DFT results

r2SCAN with half a core hole predicts that an O atom (neighbours Zn at 2.00 Å (which has 4 O), In at 2.10 Å (6 O), In at 2.22 Å (6 O), In at 2.22 Å (6 O)) in amorphous InGaZnO₄ quenched at 270 K/ps (defect-free, quenched sample 6, 1 eV broadening, energy scale calibrated to ZnO's measured peak) (remark: such values missed their lab check; a learned potential made the glass) has a photon energy at which the O K-edge absorption cross section first reaches 0.25 Mb of 531.94 eV, an O K-edge XAS intensity-weighted average energy (IWAE, 528–548 eV) of 538.51 eV, an oxygen K-edge absorption peak energy (1st of 2 peaks) of 534.0 eV and an energy position of oxygen K-edge XANES peak 2 of 2 of 538.2 eV.